Compound; Case; Theory; Remark; Result
the gas-phase reaction InMe2(OH) → InMe(OH) + Me; -; ωB97M-V//PBE0-D3(BJ); not checked against measurements; "reaction enthalpy for bond cleavage at 298 K 262.4 kJ/mol; Gibbs free energy of reaction at 298 K and 1 bar 218 kJ/mol; Gibbs free energy of reaction at 500 K and 1 bar 185 kJ/mol; Gibbs free energy of reaction at 700 K and 1 bar 153 kJ/mol"
gas-phase reaction Ru(CO)5 → Ru(CO)4 + CO; -; ωB97M(2)//PBE0-D3(BJ); this method missed its lab check; reaction enthalpy for bond cleavage at 298 K 137.7 kJ/mol
the gas-phase reaction Ni(CO)3(NCMe) → Ni(CO)3 + MeCN; NCMe: acetonitrile; r2SCAN-D4//PBE0-D3(BJ); this method missed its lab check; reaction enthalpy for bond cleavage at 298 K 80.0 kJ/mol
gas-phase reaction SeCl(OSiMe3) → SeCl + OSiMe3; -; CCSD(T)//PBE0-D3(BJ); not checked against measurements; reaction enthalpy for bond cleavage at 298 K 281.7 kJ/mol
gas-phase reaction WOCl4(CO) → WOCl4 + CO; -; ωB97M(2)//PBE0-D3(BJ); this method missed its lab check; reaction enthalpy for bond cleavage at 298 K 29.4 kJ/mol
the gas-phase reaction AuMe3(CNMe) → AuMe3 + CNMe; CNMe: methyl isocyanide; PBE0-D3(BJ); this method missed its lab check; "reaction enthalpy for bond cleavage at 298 K 144.0 kJ/mol; reaction entropy at 298 K and 1 bar 144 J/(mol K)"
gas-phase reaction Zr(OMe)3(OtBu) → Zr(OMe)3 + OtBu; -; PBE0-D3(BJ); not checked against measurements; "reaction enthalpy for bond cleavage at 298 K 460.2 kJ/mol; reaction entropy at 298 K and 1 bar 187 J/(mol K)"
the gas-phase reaction Ge(OtBu)2 → Ge(OtBu) + OtBu; -; PBE0-D3(BJ); not checked against measurements; "reaction enthalpy for bond cleavage at 298 K 368.8 kJ/mol; reaction entropy at 298 K and 1 bar 191 J/(mol K)"
gas-phase reaction SnI → Sn + I; -; ωB97M-V//PBE0-D3(BJ); spin-orbit coupling is treated only roughly; "reaction enthalpy for bond cleavage at 298 K 240.4 kJ/mol; Gibbs free energy of reaction at 298 K and 1 bar 217 kJ/mol; Gibbs free energy of reaction at 500 K and 1 bar 202 kJ/mol; Gibbs free energy of reaction at 700 K and 1 bar 185 kJ/mol"
gas-phase reaction CdEt → Cd + Et; -; ωB97M-V//PBE0-D3(BJ); -; "reaction enthalpy for bond cleavage at 298 K 28.5 kJ/mol; Gibbs free energy of reaction at 298 K and 1 bar -5 kJ/mol; Gibbs free energy of reaction at 500 K and 1 bar -28 kJ/mol; Gibbs free energy of reaction at 700 K and 1 bar -51 kJ/mol"
gas-phase reaction RhCp(CO)(NMe3) → RhCp(CO) + NMe3; -; ωB97M-V//PBE0-D3(BJ); "not checked against measurements; a ground state's spin is unsure"; "reaction enthalpy for bond cleavage at 298 K 140.3 kJ/mol; Gibbs free energy of reaction at 298 K and 1 bar 87 kJ/mol; Gibbs free energy of reaction at 500 K and 1 bar 49 kJ/mol; Gibbs free energy of reaction at 700 K and 1 bar 12 kJ/mol"
gas-phase reaction Ni(CO)3(CNMe) → Ni(CO)2(CNMe) + CO; CNMe: methyl isocyanide; ωB97M(2)//PBE0-D3(BJ); this method missed its lab check; reaction enthalpy for bond cleavage at 298 K 154.4 kJ/mol